With LDA, we obtain for LaTlO3 (P6_3/mmc) a V/N of 16.1 Å3/atom.

With rev-vdW-DF2, we obtain for LaGa2Sb (P4/mmm) a V/N of 24.0 Å3/atom.

With mBEEF, we obtain for Cd2HgS2Te (Imm2) a V/N of 28.8 Å3/atom.

With SevenNet-0 (machine-learned potential), we obtain for VCrNi8 (P4/m) (+1.2% biaxial strain in the (001) plane) a V/N of 11.0 Å3/atom.